compound  symmetry  method  result
Ni2Pt  P2/m  PET-OMat-S (machine-learned potential)  V/N 13 Å³/atom
MnFe2Ni3  Pmmm  PBEsol  net magnetization 1.4 Bohr magnetons per atom